{"formula": "trigonal Br3 Cl4 Cs1 W3", "sg": "No. 163", "xc": "r²SCAN+U+rVV10", "F_vib including zero-point energy at 50 K [meV atom⁻¹]": 28, "F_vib including zero-point energy at 100 K [meV atom⁻¹]": 22, "F_vib including zero-point energy at 200 K [meV atom⁻¹]": -2, "F_vib including zero-point energy at 298 K [meV atom⁻¹]": -36, "F_vib including zero-point energy at 600 K [meV atom⁻¹]": -185, "F_vib including zero-point energy at 1000 K [meV atom⁻¹]": -442}
{"formula": "orthorhombic H2S (dihydrogen sulfide)", "sg": "No. 57", "xc": "r²SCAN+rVV10", "F_vib including zero-point energy at 50 K [meV atom⁻¹]": 156, "F_vib including zero-point energy at 100 K [meV atom⁻¹]": 154, "F_vib including zero-point energy at 200 K [meV atom⁻¹]": 141, "F_vib including zero-point energy at 298 K [meV atom⁻¹]": 123, "F_vib including zero-point energy at 600 K [meV atom⁻¹]": 38, "F_vib including zero-point energy at 1000 K [meV atom⁻¹]": -119}